Calculations on Zr2PtIrSi2 (#31) with DFT-LDA yield a volume per atom of 15.6 Å³/atom. With GGA-PBEsol, we obtain for InGaS2 (Pmn21) (remark: doubtful: it relaxed to a cell whose proportions differ from the given one's by over 8%) an E_f of -0.57 eV/atom. With r2SCAN+D3(BJ)-ATM, we obtain for 8H-SiC ([1-100] axis strained uniaxially by -1.5%) a low-frequency dielectric constant of 9.8. Experiment gives unstrained SiC (phase not stated) a static permittivity of 9.72 (300 K). Calculations on NaTlTe2 (#166) with PBEsol+D3 yield a volume per atom of 29.2 Å³/atom.